Calculated properties

Within r2SCAN meta-GGA, tetragonal Al1 Ti1 (P4/mmm) (L1_0 structure, uniaxial strain normal to (001), lateral lattice fixed) is found to have a longitudinal elastic constant CL in the small-strain limit of 185 GPa.